r2SCAN with semicore states run on a-InGaZnO4 cooled at a rate of 270 × 10¹² K/s, O atom (bonded to 3 Ga at 1.85 to 1.90 Å), pristine structure from quench run 6 (remark: such values missed their lab check; a learned potential made the glass) finished: ¹⁷O quadrupolar coupling constant C_Q = 5.55 MHz